Simulation summary

In2SrO4 (R-3m), on the lattice of SrBi2O4
functional: rev-vdW-DF2
calculated smallest direct gap: 0.565 eV
experiment: unstrained In2SrO4 (tunnel structure, Pnma): band gap = 3.6 eV

C10H12As2O4 (P-1)
functional: rVV10
calculated smallest direct gap: 3.725 eV